Relaxed structures from a DFT study of the N vacancy at the perfect screw dislocation in BN (F-43m)

They can include metastable forms and reference structures, such as a clean host or a free molecule. Learned potentials proposed many of the starting structures, and made any amorphous part.

The defect in the perfect supercell (B288N287, charge -3), relaxed in r2SCAN:
575
Lattice="13.2641 -12.5055 0 13.2641 12.5055 0 0 0 10.2107" pbc="T T T"
B 13.262 -12.501 0.007
N 13.268 -10.934 0.004
B 14.732 -10.42 0.003
N 14.73 -8.86 0.002
N 10.321 -8.831 0.002
B 11.787 -8.325 0.001
B 16.2 -8.342 0.001
N 7.367 -6.755 0.001
N 11.784 -6.762 0.002
N 16.19 -6.791 0.001
B 8.839 -6.241 0.001
B 13.255 -6.249 0.001
N 8.838 -4.677 0.001
N 13.25 -4.688 0.002
N 17.64 -4.734 0.001
B 5.891 -4.161 0.001
B 10.312 -4.16 0.001
B 14.728 -4.172 0.002
N 19.025 -2.69 0.004
N 5.893 -2.598 0.002
N 10.313 -2.598 0.001
N 14.721 -2.611 0.003
N 23.64 -2.584 0.042
B 2.943 -2.082 0.003
B 7.366 -2.077 0.001
B 11.791 -2.081 0.001
B 16.214 -2.102 0
N 2.947 -0.52 0.003
N 7.368 -0.517 0.001
N 11.792 -0.519 0
N 25.074 -0.504 0.009
B 4.417 0.003 0.002
B 8.844 0.006 0
B 13.275 -0.002 -0.001
N 4.419 1.561 0.001
N 8.845 1.564 0
N 13.271 1.562 -0.001
N 22.129 1.617 0.002
B 5.893 2.088 0.001
B 10.321 2.089 -0.001
B 23.587 2.109 0
N 5.891 3.64 0
N 14.745 3.646 -0.001
N 19.161 3.668 0.002
B 7.369 4.174 0
B 20.634 4.182 -0.001
N 11.793 5.732 -0.001
N 16.215 5.734 0
B 13.262 6.255 0.001
B 17.686 6.257 0.001
N 13.265 7.816 0.004
N 17.684 7.823 0.002
B 14.733 8.338 0.003
N 14.741 9.901 0.005
B 11.801 10.426 0.02
B 21.37 -4.125 1.236
B 18.45 -2.132 1.233
B 19.949 -0.062 1.21
B 12.523 -10.418 1.279
N 12.524 -8.85 1.279
N 16.943 -8.862 1.277
B 9.577 -8.327 1.277
B 13.993 -8.335 1.278
N 9.575 -6.76 1.278
N 13.989 -6.774 1.278
N 18.414 -6.783 1.276
B 15.464 -6.256 1.277
B 6.63 -6.244 1.277
B 11.047 -6.245 1.278
B 19.896 -6.24 1.27
N 6.629 -4.678 1.278
N 11.045 -4.682 1.278
N 15.454 -4.699 1.28
N 19.891 -4.698 1.272
B 8.101 -4.16 1.277
B 12.521 -4.166 1.278
B 16.939 -4.178 1.272
N 3.684 -2.601 1.279
N 8.103 -2.597 1.277
N 12.52 -2.603 1.279
N 16.917 -2.621 1.291
N 21.433 -2.633 1.286
B 5.154 -2.079 1.278
B 9.579 -2.078 1.277
B 14.003 -2.088 1.278
B 22.84 -2.098 1.288
N 0.744 -0.518 1.284
N 5.157 -0.518 1.278
N 9.581 -0.517 1.276
N 14.006 -0.524 1.276
N 18.45 -0.543 1.254
N 22.862 -0.505 1.279
B 2.207 0.002 1.281
B 6.631 0.006 1.277
B 11.059 0.003 1.276
B 15.496 -0.011 1.272
B 24.316 0.001 1.28
N 2.21 1.564 1.279
N 6.632 1.564 1.277
N 11.058 1.564 1.275
N 15.485 1.559 1.274
N 19.915 1.557 1.257
N 24.324 1.577 1.28
B 3.68 2.087 1.278
B 8.108 2.091 1.276
B 12.536 2.085 1.275
B 16.968 2.072 1.269
B 21.378 2.089 1.269
N 8.108 3.646 1.275
N 12.533 3.647 1.275
N 16.955 3.647 1.274
N 21.371 3.666 1.277
B 5.156 4.172 1.276
B 9.58 4.182 1.27
B 14.008 4.167 1.275
B 18.429 4.17 1.274
N 9.578 5.74 1.266
N 14.005 5.731 1.277
N 18.422 5.742 1.277
B 11.047 6.265 1.272
B 15.476 6.253 1.277
N 11.051 7.819 1.275
N 15.476 7.817 1.279
B 12.519 8.342 1.28
B 16.945 8.341 1.278
N 12.548 9.903 1.294
B 14.002 10.422 1.287
B 17.685 -6.251 2.55
B 19.173 -4.17 2.541
N 19.174 -2.623 2.549
B 20.667 -2.11 2.5
N 16.226 -0.53 2.549
N 20.655 -0.535 2.529
B 17.722 -0.025 2.535
B 22.116 -0.011 2.543
N 17.701 1.553 2.544
B 10.322 2.089 2.549
B 19.18 2.064 2.537
N 10.321 3.648 2.547
N 19.165 3.65 2.546
B 11.794 4.173 2.55
B 8.845 6.264 2.546
N 8.851 7.803 2.549
N 13.264 -10.938 2.556
B 14.732 -10.42 2.555
N 14.733 -8.857 2.554
N 10.314 -8.848 2.554
B 11.784 -8.334 2.554
B 16.207 -8.335 2.553
N 7.366 -6.762 2.553
N 11.782 -6.767 2.554
N 16.203 -6.778 2.553
B 13.256 -6.251 2.554
B 8.838 -6.245 2.553
N 8.837 -4.679 2.554
N 13.253 -4.689 2.555
N 17.68 -4.699 2.552
B 5.891 -4.161 2.554
B 10.312 -4.162 2.554
B 14.734 -4.171 2.554
N 5.893 -2.598 2.554
N 10.313 -2.599 2.554
N 14.729 -2.609 2.559
N 23.604 -2.606 2.581
B 2.945 -2.082 2.558
B 7.366 -2.077 2.553
B 11.791 -2.082 2.554
B 16.22 -2.098 2.552
N 2.949 -0.519 2.557
N 7.369 -0.517 2.553
N 11.793 -0.52 2.552
N 25.063 -0.518 2.561
B 4.418 0.004 2.555
B 8.845 0.006 2.552
B 13.276 -0.002 2.552
B 26.523 0 2.558
N 4.42 1.564 2.554
N 8.846 1.564 2.551
N 13.272 1.562 2.551
N 22.113 1.571 2.552
B 5.894 2.089 2.553
B 14.752 2.078 2.55
B 23.578 2.085 2.553
N 5.894 3.645 2.552
N 14.745 3.645 2.551
B 7.37 4.176 2.55
B 16.22 4.163 2.55
B 20.634 4.172 2.55
N 7.37 5.727 2.55
N 11.794 5.731 2.551
N 16.214 5.733 2.552
B 13.263 6.254 2.553
B 17.685 6.257 2.552
N 13.267 7.814 2.557
N 17.683 7.823 2.554
B 10.311 8.341 2.556
B 14.734 8.338 2.557
N 14.744 9.901 2.561
B 11.79 10.418 2.569
B 12.52 -10.421 3.831
N 12.523 -8.853 3.83
N 16.944 -8.86 3.829
B 9.575 -8.333 3.829
B 13.994 -8.336 3.83
N 9.574 -6.763 3.829
N 13.993 -6.773 3.83
N 18.419 -6.78 3.828
B 15.471 -6.252 3.829
B 6.629 -6.245 3.827
B 11.047 -6.248 3.829
N 6.628 -4.679 3.829
N 11.046 -4.683 3.83
N 15.468 -4.694 3.83
N 19.899 -4.701 3.829
B 8.101 -4.16 3.829
B 12.523 -4.166 3.83
B 16.957 -4.173 3.828
B 21.38 -4.169 3.825
N 3.684 -2.602 3.833
N 8.103 -2.597 3.829
N 12.523 -2.603 3.831
N 16.957 -2.615 3.834
B 5.155 -2.079 3.831
B 9.578 -2.078 3.829
B 14.007 -2.087 3.832
B 18.456 -2.102 3.83
N 0.739 -0.52 3.835
N 5.157 -0.518 3.83
N 9.581 -0.517 3.828
N 14.009 -0.523 3.829
N 18.443 -0.535 3.825
N 22.852 -0.521 3.834
B 2.205 0.001 3.833
B 6.631 0.005 3.829
B 11.059 0.003 3.828
B 15.498 -0.01 3.827
B 19.924 -0.025 3.82
B 24.312 -0.005 3.835
N 2.209 1.564 3.831
N 6.632 1.563 3.829
N 11.059 1.563 3.826
N 15.486 1.558 3.826
N 19.908 1.561 3.819
N 24.319 1.569 3.832
B 3.681 2.087 3.83
B 8.108 2.089 3.827
B 12.537 2.084 3.827
B 16.968 2.07 3.825
B 21.375 2.079 3.827
N 8.109 3.643 3.826
N 12.534 3.646 3.827
N 16.956 3.645 3.825
N 21.37 3.658 3.827
B 5.157 4.172 3.828
B 9.584 4.171 3.824
B 14.008 4.167 3.828
B 18.428 4.169 3.822
N 9.586 5.721 3.824
N 14.005 5.73 3.83
N 18.422 5.741 3.825
B 6.636 6.256 3.826
B 11.054 6.255 3.829
B 15.476 6.252 3.829
N 11.06 7.811 3.835
N 15.475 7.817 3.832
B 12.523 8.337 3.836
B 16.945 8.341 3.831
N 12.535 9.899 3.844
B 13.996 10.42 3.839
N 21.383 -2.617 3.854
B 22.844 -2.095 3.851
N 13.262 -10.94 5.107
B 14.731 -10.421 5.107
N 14.732 -8.858 5.106
N 10.314 -8.847 5.105
B 11.784 -8.333 5.106
B 16.206 -8.337 5.105
N 7.366 -6.758 5.102
N 11.783 -6.766 5.105
N 16.203 -6.779 5.105
B 13.257 -6.25 5.105
B 17.684 -6.255 5.105
B 8.838 -6.243 5.104
N 8.838 -4.678 5.105
N 13.255 -4.688 5.105
N 17.681 -4.701 5.106
B 5.891 -4.161 5.105
B 10.312 -4.161 5.105
B 14.737 -4.17 5.105
B 19.171 -4.179 5.114
N 5.893 -2.599 5.106
N 10.312 -2.599 5.105
N 14.739 -2.609 5.107
N 19.176 -2.622 5.127
N 23.583 -2.61 5.132
B 2.942 -2.083 5.11
B 7.366 -2.077 5.106
B 11.791 -2.081 5.105
B 16.235 -2.095 5.114
N 2.947 -0.52 5.108
N 7.369 -0.517 5.105
N 11.793 -0.519 5.104
N 16.226 -0.529 5.107
N 20.65 -0.526 5.109
N 25.056 -0.52 5.113
B 4.417 0.003 5.107
B 8.845 0.005 5.104
B 13.276 -0.002 5.105
B 17.72 -0.021 5.115
B 22.11 -0.011 5.118
B 26.519 -0.002 5.111
N 4.419 1.562 5.106
N 8.846 1.562 5.103
N 13.272 1.562 5.104
N 17.698 1.559 5.101
N 22.111 1.574 5.106
B 5.894 2.087 5.105
B 10.323 2.085 5.102
B 14.752 2.078 5.104
B 19.172 2.092 5.098
B 23.576 2.085 5.109
N 5.893 3.641 5.104
N 10.323 3.639 5.1
N 14.745 3.645 5.104
N 19.16 3.666 5.093
B 7.37 4.169 5.102
B 11.795 4.169 5.104
B 16.22 4.164 5.103
B 20.633 4.179 5.101
N 7.37 5.718 5.101
N 11.796 5.728 5.106
N 16.215 5.733 5.104
B 8.847 6.248 5.099
B 13.264 6.253 5.108
B 17.685 6.256 5.103
N 8.849 7.794 5.095
N 13.266 7.814 5.112
N 17.684 7.822 5.106
B 10.31 8.338 5.115
B 14.732 8.337 5.111
N 14.737 9.9 5.114
B 11.776 10.417 5.124
B 20.655 -2.101 5.179
B 12.52 -10.42 6.383
N 12.523 -8.851 6.382
N 16.941 -8.865 6.381
B 9.578 -8.322 6.381
B 13.993 -8.336 6.382
N 9.576 -6.756 6.38
N 13.99 -6.774 6.381
N 18.412 -6.791 6.379
B 15.466 -6.256 6.381
B 6.63 -6.242 6.38
B 11.048 -6.243 6.381
N 6.629 -4.678 6.381
N 11.047 -4.68 6.381
N 15.459 -4.696 6.379
N 19.886 -4.721 6.379
B 8.102 -4.159 6.381
B 12.523 -4.164 6.381
B 16.944 -4.179 6.386
B 21.38 -4.183 6.387
N 3.683 -2.602 6.384
N 8.103 -2.597 6.382
N 12.522 -2.602 6.38
N 16.954 -2.619 6.392
B 5.154 -2.079 6.383
B 9.578 -2.078 6.381
B 14.005 -2.087 6.382
B 18.478 -2.113 6.432
B 22.807 -2.094 6.448
N 0.737 -0.521 6.386
N 5.157 -0.519 6.383
N 9.58 -0.517 6.381
N 14.006 -0.523 6.381
N 18.446 -0.533 6.393
N 22.847 -0.513 6.391
B 2.204 -0.001 6.384
B 6.63 0.004 6.382
B 11.059 0.003 6.381
B 15.495 -0.01 6.384
B 19.942 0.013 6.41
B 24.303 -0.003 6.391
N 2.207 1.562 6.383
N 6.631 1.56 6.38
N 11.059 1.562 6.38
N 15.484 1.56 6.38
N 19.893 1.616 6.355
N 24.32 1.575 6.383
B 3.678 2.084 6.382
B 8.107 2.086 6.38
B 12.536 2.084 6.381
B 16.968 2.074 6.381
B 21.372 2.104 6.382
N 8.107 3.637 6.377
N 12.533 3.645 6.381
N 16.955 3.649 6.378
N 21.372 3.677 6.376
B 5.153 4.165 6.381
B 9.584 4.164 6.375
B 14.008 4.167 6.381
B 18.428 4.176 6.377
N 9.586 5.707 6.37
N 14.005 5.73 6.383
N 18.422 5.744 6.378
B 6.629 6.245 6.38
B 11.049 6.255 6.384
B 15.476 6.252 6.383
N 11.05 7.814 6.391
N 15.475 7.816 6.385
B 12.514 8.339 6.391
B 16.945 8.34 6.383
N 12.519 9.899 6.399
B 13.987 10.42 6.392
N 21.389 -2.654 6.462
N 20.66 -0.315 7.627
B 8.845 6.233 7.647
N 8.846 7.744 7.626
N 13.265 -10.937 7.659
B 14.73 -10.422 7.659
N 14.729 -8.861 7.658
N 10.324 -8.826 7.657
B 11.788 -8.323 7.658
B 16.199 -8.344 7.658
N 7.367 -6.753 7.656
N 11.785 -6.76 7.657
N 16.19 -6.791 7.657
B 17.664 -6.273 7.658
B 8.839 -6.239 7.657
B 13.256 -6.248 7.658
N 8.838 -4.676 7.658
N 13.252 -4.687 7.657
N 17.641 -4.734 7.654
B 5.892 -4.161 7.659
B 10.312 -4.16 7.658
B 14.73 -4.171 7.658
B 19.116 -4.218 7.671
N 19.131 -2.702 7.71
N 5.893 -2.598 7.659
N 10.313 -2.598 7.658
N 14.724 -2.61 7.654
N 23.545 -2.596 7.715
B 2.941 -2.083 7.661
B 7.366 -2.077 7.659
B 11.791 -2.081 7.657
B 16.217 -2.099 7.665
N 2.946 -0.521 7.66
N 7.368 -0.517 7.658
N 11.792 -0.519 7.657
N 16.218 -0.528 7.658
N 25.062 -0.512 7.663
B 4.416 0.002 7.659
B 8.844 0.005 7.658
B 13.275 -0.002 7.658
B 17.722 -0.024 7.665
B 22.085 0.04 7.656
B 26.52 -0.001 7.661
N 4.417 1.559 7.658
N 8.845 1.562 7.657
N 13.271 1.562 7.657
N 17.697 1.564 7.655
N 22.135 1.632 7.655
B 5.891 2.084 7.657
B 10.321 2.087 7.657
B 14.752 2.079 7.657
B 19.175 2.099 7.651
B 23.584 2.113 7.659
N 5.889 3.634 7.656
N 10.321 3.643 7.656
N 14.745 3.646 7.657
N 19.16 3.674 7.652
B 7.366 4.164 7.654
B 11.794 4.171 7.658
B 16.221 4.165 7.657
B 20.634 4.186 7.655
N 7.361 5.702 7.652
N 11.793 5.73 7.659
N 16.215 5.734 7.658
B 13.262 6.254 7.66
B 17.686 6.258 7.657
N 13.264 7.815 7.663
N 17.684 7.823 7.659
B 10.281 8.346 7.679
B 14.732 8.337 7.662
N 14.738 9.9 7.663
B 11.752 10.422 7.688
B 20.683 -2.62 8.119
B 21.228 -4.181 8.784
B 12.529 -10.405 8.937
N 16.935 -8.873 8.935
N 12.529 -8.842 8.935
B 9.579 -8.317 8.934
B 13.994 -8.333 8.935
N 9.577 -6.753 8.935
N 13.988 -6.773 8.935
N 18.392 -6.815 8.933
B 15.46 -6.258 8.935
B 6.63 -6.242 8.934
B 11.048 -6.241 8.935
N 19.818 -4.792 8.929
N 6.629 -4.677 8.935
N 11.046 -4.679 8.935
N 15.448 -4.702 8.934
B 8.102 -4.159 8.935
B 12.521 -4.164 8.935
B 16.929 -4.183 8.938
N 3.683 -2.602 8.937
N 8.103 -2.597 8.935
N 12.52 -2.603 8.934
N 16.905 -2.624 8.931
B 5.154 -2.079 8.936
B 9.579 -2.077 8.935
B 14.002 -2.088 8.935
N 0.739 -0.519 8.938
N 5.157 -0.519 8.936
N 9.58 -0.517 8.934
N 14.004 -0.523 8.934
N 18.447 -0.535 8.927
N 22.914 -0.411 8.938
B 2.203 0 8.937
B 6.63 0.005 8.935
B 11.059 0.003 8.934
B 15.494 -0.011 8.934
B 19.952 0.014 8.877
B 24.335 0.042 8.933
N 2.206 1.56 8.936
N 6.631 1.562 8.934
N 11.058 1.563 8.934
N 15.484 1.56 8.933
N 19.897 1.622 8.933
N 24.342 1.606 8.937
B 3.676 2.081 8.935
B 8.107 2.089 8.934
B 12.536 2.084 8.934
B 16.968 2.075 8.931
B 21.376 2.113 8.928
N 8.106 3.641 8.933
N 12.533 3.646 8.934
N 16.955 3.65 8.932
N 21.373 3.684 8.933
B 5.144 4.157 8.934
B 9.58 4.173 8.934
B 14.008 4.167 8.934
B 18.428 4.175 8.932
N 9.581 5.723 8.93
N 14.005 5.731 8.935
N 18.422 5.744 8.934
B 6.6 6.22 8.938
B 11.047 6.261 8.935
B 15.476 6.253 8.935
N 11.05 7.817 8.938
N 15.475 7.817 8.937
B 12.515 8.342 8.94
B 16.945 8.341 8.936
N 12.533 9.902 8.945
B 13.993 10.422 8.939
B 18.446 -2.138 8.971
B 22.812 -1.953 9.085
B 21.159 -1.948 9.524
N 20.716 -0.484 10.12
B 17.664 -6.265 10.21
B 19.131 -4.16 10.206
N 16.221 -0.53 10.208
B 17.726 -0.025 10.193
B 22.136 0.048 10.191
N 17.698 1.562 10.205
B 14.752 2.078 10.208
B 19.177 2.088 10.199
N 10.321 3.646 10.209
B 11.793 4.173 10.21
B 16.22 4.165 10.209
N 7.363 5.72 10.209
B 8.829 6.292 10.188
N 8.817 7.852 10.162
B 10.29 8.37 10.198
